Computed values

Task: estimate the r2SCAN+D3(BJ)+SOC result for Ti6CSb2(111) surface in Fm-3m, cubic (film thickness 19.1 Å).
Answer: theoretical band gap E_g 0.00 eV

Q: What does TASK give for a sheet of Y2CBr2 in R-3m (1 layer)?
A: The valence band maximum below the vacuum level is 5.90 eV.

Task: estimate the optB88-vdW result for InPt2Ca2(100) surface in C2/c, monoclinic (film thickness 19.3 Å).
Answer: vacuum work function 3.46 eV

Task: estimate the LDA result for phi-Al10Mn3 (remark: doubtful: it includes the strain energy of another functional's geometry).
Answer: E_form -0.24 eV atom⁻¹

Task: estimate the GGA-PBEsol result for Pt2Ti2Mg(100) surface in P4/mbm, tetragonal (film thickness 3.8 Å).
Answer: surface energy per unit area 2.09 J/m²

Task: estimate the r2SCAN+D3(BJ) result for Tl3AlGa2Se4Te2 in Cm.
Answer: mean bond length at the Ga site for 4-fold coordination 2.554 Å and mean bond length at the Al site for 4-fold coordination 2.543 Å

Q: What does GGA-PBEsol give for pyrite palladium pernitride in Pa-3, cubic?
A: The cell parameter a is 4.848 Å, the density ρ is 7.835 g/cm^3, the average nearest-neighbor distance is 1.569 Å and the separation of the closest pair of atoms is 1.295 Å.

Task: estimate the r²SCAN result for a 2D slab of GST124 (remark: doubtful).
Answer: electron affinity 4.72 eV

Q: What does GGA-PBEsol give for SnPb4S4Se in Imm2, orthorhombic?
A: The E_form is -0.53 eV atom⁻¹.

Q: What does DD-RSH-CAM give for NiRe2O8 in P-3m1?
A: The theoretical width of the largest electronic gap close to E_F is 6.849 eV, the theoretical energy of the lowest unoccupied state relative to the highest occupied state is 6.849 eV and the largest single-site spin moment (m_max) is 1.858 μ_B.

Q: What does r²SCAN give for rubidium on the strontium site (Rb_{Sr}) in V2SrO5 in P21/m, monoclinic (1 of 4 replaced)?
A: The cell parameter a is 5.209 Å, the lattice constant b is 3.714 Å, the unit-cell edge length c is 11.16 Å, the avg. dopant–NN distance (8 neighbors) is 2.796 Å and the atomic volume change ΔΩ/Ω_0 is 1.575 %.

Q: What does MACE-MPA-0 (machine-learned potential) give for ordered CuAlS0.5Te1.5 in C2, monoclinic?
A: The volume is 25.7 A^3/atom.